| crystal | space group | theory | remark | E$_{mix}$ (ref. AgGaS$_{2}$ and AgAlS$_{2}$, both I$\bar{4}$2d) [meV atom⁻¹] |
|---|---|---|---|---|
| Ag$_{2}$AlGaS$_{4}$ | C2, #5 | r2SCAN meta-GGA | - | 1.336 |
| Ag$_{4}$AlGa$_{3}$S$_{8}$ | C2, #5 | sX-LDA | doubtful: it includes the strain energy of another functional's geometry | 0.294 |